First-principles data

ZnCd5S5Te (No. 156), Ag dopant on a Cd site (site 3 of 5), 1 in every 20 substituted by PBEsol (remark: doubtful: the moment doesn't fit the electron count, so bands are partly filled on this k-mesh) → net spin magnetic moment per cell 0.531 Bohr magnetons, max. atomic spin moment ms 0.050 Bohr magnetons
IrCo3Sb4P4 (No. 1) by sX-LDA → calculated electronic band gap 0.00 eV
Sc3Si5 (No. 1), neutral Sc monovacancy (8-fold site), 32-atom supercell by HSE06 → density of states N(E) averaged over approximately EF ± 0.4 eV 0.285 states/eV per atom
Pt4SSe6Te (P1), Sb substituting for S, 1 in 4 by GFN1-xTB (tight binding) → density of states N(E) averaged over approximately EF ± 0.4 eV 0.316 states/eV per atom
Al8Ni4Ca (No. 12) by optB88-vdW → density of states N(E) averaged over approximately EF ± 0.4 eV 0.342 states/eV per atom
TiHf2SiGe (No. 8) by LAK (remark: doubtful: it includes the strain energy of another functional's geometry) → E_f -0.58 eV/atom
ordered Cs0.8K0.2H (No. 166) by HSE06 → cell parameter a 4.418 Å, c lattice constant 54.48 Å, calculated density 3.114 g cm⁻³, avg. NN distance rNN 3.112 Å, closest atom–atom distance 2.985 Å
SrTiF6 (R-3m), (11-20) surface, 3.6 Å film by HSE06 → ionisation energy 10.72 eV